First-principles data

Crystal	Case	Method	Remark	Result
clean AlN(11-20) surface	neutral Zn atom on Al's site, 1.07 nm² cell	r2SCAN+rVV10	its k-points omit Γ, so the gap may be too wide	highest occupied level of the slab (with Zn in the fifth atomic layer, relative to vacuum) -6.10 eV; lowest unoccupied level of the slab (with Zn in the fifth atomic layer, relative to vacuum) -5.84 eV
bixbyite Y2O3(111) after fluorination to 3.1 bridging F atoms per nm²	etch step *YF + HCl(g) → *YF-Cl + H (on 1 O), where Cl is shared with Y and Y (HCl splitting its H-Cl bond), at a site with one Y that starts bonded to O at 2.21, O at 2.27, O at 2.30, O at 2.32, O at 2.34 and F at 2.40 Å, 1.94 nm² cell	r2SCAN+rVV10	-	highest occupied level of the slab (before the step, relative to vacuum) -6.08 eV; lowest unoccupied level of the slab (before the step, relative to vacuum) -1.84 eV; change in the cell's outward dipole (with the products adsorbed, from the surface before the step) -0.29 e Å
hexagonal (wurtzite) ZnO(0001), hydroxylated with 5.6 bridging OH per nm²	reaction O-H* + SiCl4 → O-SiCl3* + HCl (first ligand exchange), 1.08 nm² cell	r2SCAN+rVV10	other bonds change too; the polar slab has an unscreened field	highest occupied level of the slab (after the step, with any gaseous product gone, relative to vacuum) -5.20 eV; lowest unoccupied level of the slab (after the step, with any gaseous product gone, relative to vacuum) -3.61 eV; change in the cell's outward dipole (after the step, with any gaseous product gone, from the surface before the step) -0.59 e Å
α-cristobalite SiO2(101) at a hydroxyl coverage of 4.9 nm⁻² (one OH per silanol Si)	reaction Y-O-H* + TiCl4 → Y-O-TiCl3* + HCl (next cycle's ligand exchange; following O-H* + YCp3 → O-Y(C5H5)2* + CpH and then O-Y(C5H5)2* + H2O → O-Y(C5H5)(OH)* + CpH and then O-Y(C5H5)(OH)* + H2O → O-Y(OH)2* + CpH; the grafted Y is bonded to three O and one OH of the surface), 1.63 nm² cell	r2SCAN+rVV10	a surface group had already gained or lost an atom, unlike in the equation; the starting fragment isn't quite the equation's	highest occupied level of the slab (after the step, with any gaseous product gone, relative to vacuum) -7.61 eV; lowest unoccupied level of the slab (after the step, with any gaseous product gone, relative to vacuum) -3.82 eV; change in the cell's outward dipole (after the step, with any gaseous product gone, from the surface before the step) -0.32 e Å
Si(100)-(2×1), with one H on each dimer atom	reaction Si-H* + Ta(NMe2)5 → Si-NMe2* + TaH(NMe2)4 (ligand's swap with surface hydrogen), 1.18 nm² cell	r2SCAN+rVV10	its k-points omit Γ, so the gap may be too wide	highest occupied level of the slab (before the step, relative to vacuum) -5.26 eV; lowest unoccupied level of the slab (before the step, relative to vacuum) -3.56 eV; highest occupied level of the slab (after the step, with any gaseous product gone, relative to vacuum) -4.87 eV
a-Si2N2O (1.7 NH2 nm⁻², 3.4 OH nm⁻², 3.4 NH nm⁻²)	etch step (*NH)2(*O)Si(OH) + HF(g) + HF(g) → (*NH)2SiF(OH) + *OH + HF(g) (HF breaking the Si-O back bond, with a second HF as the proton's relay), at the Si that starts bonded to O at 1.62, O at 1.66, N at 1.70 and N at 1.73 Å, whose 1.66 Å bond breaks, 1.18 nm² cell	r2SCAN+rVV10	one patch of a glass that a learned potential made; one site of one small amorphous model; the surface is metastable, as it has a lower form	highest occupied level of the slab (before the step, relative to vacuum) -5.58 eV; lowest unoccupied level of the slab (before the step, relative to vacuum) -1.15 eV; change in the cell's outward dipole (at the transition state, from the surface before the step) -0.29 e Å; Hirshfeld charge of the reacting O atom (at the transition state) -0.17 e
diamond(110) with H covering the rest of the surface	reaction PH2* → PH* + H* (decomposition of an adsorbed fragment; the group's H moves to a surface C atom that is bonded to its site) at two bonded surface atoms (C-PH2 and bare C), 1.07 nm² cell	r2SCAN+rVV10	its k-points omit Γ, so the gap may be too wide	highest occupied level of the slab (before the step, relative to vacuum) -3.90 eV; lowest unoccupied level of the slab (before the step, relative to vacuum) -1.63 eV
monoclinic HfO2(001) hydroxylated to 7.6 bridging OH/nm²	reaction O-H* + O-SiH(NMe2)2* → (O)2SiH(NMe2)* + HNMe2 (later ligand exchange; following O-H* + SiH(NMe2)3 → O-SiH(NMe2)2* + HNMe2; the grafted Si is bonded to one O of the surface), 1.06 nm² cell	r2SCAN+rVV10	-	highest occupied level of the slab (after the step, with any gaseous product gone, relative to vacuum) -6.13 eV; lowest unoccupied level of the slab (after the step, with any gaseous product gone, relative to vacuum) -1.72 eV; change in the cell's outward dipole (after the step, with any gaseous product gone, from the surface before the step) -0.03 e Å
GaN(10-10) with each surface Ga terminated by one F and each surface N by one H	etch step *GaF + *NH + HF(g) + H2O(g) → *GaF-F + *NH-H + H2O(g) (HF splitting its H-F bond over GaF and NH, with H2O as the proton's relay), 0.99 nm² cell	r2SCAN+rVV10	-	highest occupied level of the slab (before the step, relative to vacuum) -8.09 eV; lowest unoccupied level of the slab (before the step, relative to vacuum) -5.19 eV; highest occupied level of the slab (after the step, with any gaseous product gone, relative to vacuum) -8.35 eV; lowest unoccupied level of the slab (after the step, with any gaseous product gone, relative to vacuum) -5.45 eV
hydroxylated monoclinic ZrO2(-111), with 4.5 bridging OH per nm²	reaction O-Zr(OtBu)3* + H2O → O-Zr(OH)(OtBu)2* + tBuOH (co-reactant's ligand exchange; following O-H* + Zr(OtBu)4 → O-Zr(OtBu)3* + tBuOH; the grafted Zr is bonded to two O of the surface), 1.33 nm² cell	r2SCAN+rVV10	-	highest occupied level of the slab (after the step, with any gaseous product gone, relative to vacuum) -6.01 eV; lowest unoccupied level of the slab (after the step, with any gaseous product gone, relative to vacuum) -1.61 eV; change in the cell's outward dipole (after the step, with any gaseous product gone, from the surface before the step) -0.01 e Å
(111)-oriented germanium in which every top surface atom carries one F atom	etch step (*Ge)3GeF + H(g) → (*Ge)2GeHF + *Ge• (H• breaking the Ge-Ge back bond), 1.25 nm² cell	r2SCAN+rVV10	a structure isn't fully relaxed; its k-points omit Γ, so the gap may be too wide	highest occupied level of the slab (before the step, relative to vacuum) -7.42 eV; lowest unoccupied level of the slab (before the step, relative to vacuum) -6.05 eV
clean GaP(110) surface	reaction H2Se(g) → SeH* + H* (dissociative adsorption; SeH goes to the Ga atom and H to the P atom) at two bonded surface atoms (bare Ga and bare P), 1.25 nm² cell	r2SCAN+rVV10	its k-points omit Γ, so the gap may be too wide	highest occupied level of the slab (before the step, relative to vacuum) -5.79 eV; lowest unoccupied level of the slab (before the step, relative to vacuum) -3.92 eV
amorphous Si3N4 with NH2 and NH surface densities of 4.3 and 4.3 nm⁻²	etch step (*N)SiF3 + HF(g) → *NH + SiF4(g) (HF breaking the last Si-N back bond; once the site has reacted with 2 HF), at the Si that starts bonded to F at 1.58, F at 1.58, F at 1.58 and N at 1.67 Å, whose 1.67 Å bond breaks, 1.16 nm² cell	r2SCAN+rVV10	its edge-sharing tetrahedra may be unusually reactive; one patch of a glass that a learned potential made; one site of one small amorphous model; the surface is metastable, as it has a lower form	highest occupied level of the slab (after the step, with any gaseous product gone, relative to vacuum) -4.45 eV; lowest unoccupied level of the slab (after the step, with any gaseous product gone, relative to vacuum) -0.76 eV; change in the cell's outward dipole (after the step, with any gaseous product gone, from the surface before the step) 0.44 e Å
4H-SiC(0001), with one H on each top Si atom	etch step (*C)3Si• + CH3Cl(g) → (*C)3SiCl + CH3(g) (the dangling bond taking Cl from CH3Cl), 0.98 nm² cell	r2SCAN+rVV10	on the hexagonally stacked one of this polytype's two terraces	highest occupied level of the slab (after the step, with any gaseous product gone, relative to vacuum) -6.28 eV; lowest unoccupied level of the slab (after the step, with any gaseous product gone, relative to vacuum) -3.46 eV; change in the cell's outward dipole (after the step, with any gaseous product gone, from the surface before the step) -0.08 e Å
H-covered AlN(000-1)	neutral As atom on N's site, H on three top atoms in four, 1.00 nm² cell	r2SCAN+rVV10	includes a rearrangement of the surface; its k-points omit Γ, so the gap may be too wide	highest occupied level of the slab (with As in the top atomic layer (a covered site), relative to vacuum) -4.47 eV; lowest unoccupied level of the slab (with As in the top atomic layer (a covered site), relative to vacuum) -0.94 eV; highest occupied level of the slab (with As in the top atomic layer (a threefold site), relative to vacuum) -4.68 eV; lowest unoccupied level of the slab (with As in the top atomic layer (a threefold site), relative to vacuum) -0.94 eV
bare (110) surface of InAs	etch step HCl(g) → Cl (on 1 In) + H (on 1 As) (HCl splitting its H-Cl bond, starting over In and As), 1.57 nm² cell	r2SCAN+rVV10	its k-points omit Γ, so the gap may be too wide	highest occupied level of the slab (before the step, relative to vacuum) -5.40 eV; lowest unoccupied level of the slab (before the step, relative to vacuum) -3.72 eV
monolayer MoS2, with one top S in 16 missing	reaction H2 → H* + H* (dissociative adsorption), 1.40 nm² cell	r2SCAN+rVV10	a much lower form of the product may exist; a structure isn't fully relaxed; its k-points omit Γ, so the gap may be too wide	highest occupied level of the slab (after the step, with any gaseous product gone, relative to vacuum) -4.88 eV; lowest unoccupied level of the slab (after the step, with any gaseous product gone, relative to vacuum) -4.26 eV
otherwise clean Si(001)-2×1, with its top layer of Ge	reaction C3H7* → H* + C3H6(g) (β-hydride elimination; the group's β H atom goes to a surface Ge atom that is two bonds from its site) at the two atoms of one dimer (Ge-C3H7 and Ge-H), 2.36 nm² cell	r2SCAN+rVV10	a state with two lone dangling bonds may have a lower, spin-polarized form; its k-points omit Γ, so the gap may be too wide	highest occupied level of the slab (after the step, with any gaseous product gone, relative to vacuum) -5.23 eV; lowest unoccupied level of the slab (after the step, with any gaseous product gone, relative to vacuum) -4.43 eV
AlN(0001) with ¾ ML of F (1 ML = one per top Al)	etch step *AlF + *N + HF(g) + HF(g) → *AlF-F + *N-H + HF(g) (HF splitting its H-F bond over AlF and N, with a second HF as the proton's relay), at a site with one N that starts bonded to Al at 1.91, Al at 1.93, Al at 1.94 and Al at 1.95 Å, 1.00 nm² cell	r2SCAN+rVV10	one edge is a state of the slab's back; other bonds change too; the polar slab has an unscreened field	highest occupied level of the slab (after the step, with any gaseous product gone, relative to vacuum) -7.91 eV; lowest unoccupied level of the slab (after the step, with any gaseous product gone, relative to vacuum) -4.51 eV
H-covered AlN(0001)-2×2 with N adatoms	neutral Sb atom on N's site, 1.00 nm² cell	r2SCAN+rVV10	includes a rearrangement of the surface; its k-points omit Γ, so the gap may be too wide	highest occupied level of the slab (with Sb in the fourth atomic layer, relative to vacuum) -4.75 eV; lowest unoccupied level of the slab (with Sb in the fourth atomic layer, relative to vacuum) -2.04 eV; highest occupied level of the slab (with Sb in the sixth atomic layer, relative to vacuum) -5.00 eV; lowest unoccupied level of the slab (with Sb in the sixth atomic layer, relative to vacuum) -1.98 eV
hydroxylated Al2O3(0001) of the α phase, with 15.3 bridging OH groups per nm²	reaction O-H* + O-Ti(OH)3* → (O)2Ti(OH)2* + H2O (condensation; following O-H* + TiCl4 → O-TiCl3* + HCl and then O-TiCl3* + H2O → O-TiCl2(OH)* + HCl and then O-TiCl2(OH)* + H2O → O-TiCl(OH)2* + HCl and then O-TiCl(OH)2* + H2O → O-Ti(OH)3* + HCl; the grafted Ti is bonded to one O and two OH of the surface), 1.37 nm² cell	r2SCAN+rVV10	-	highest occupied level of the slab (after the step, with any gaseous product gone, relative to vacuum) -6.12 eV; lowest unoccupied level of the slab (after the step, with any gaseous product gone, relative to vacuum) -1.75 eV; change in the cell's outward dipole (after the step, with any gaseous product gone, from the surface before the step) -0.11 e Å